Calculated properties

* Zr$_2$Sb (P6$_3$/mmc, hexagonal): r2SCAN meta-GGA enthalpy of formation -0.6 eV/atom
* HfCoLa$_2$O$_6$ (P2$_1$/c, monoclinic): r2SCAN+U enthalpy of formation -3.4 eV/atom
* Pa$_2$ThTe$_9$ (Pbcn, orthorhombic): optB86b-vdW enthalpy of formation -0.8 eV/atom
* Ge2MoN4 (P-6m2): r2SCAN meta-GGA enthalpy of formation -0.3 eV/atom